Computed values

Within r2SCAN-L, AgCu3Ga2 (P3m1) is found to have an energy of formation of 0.06 eV per atom.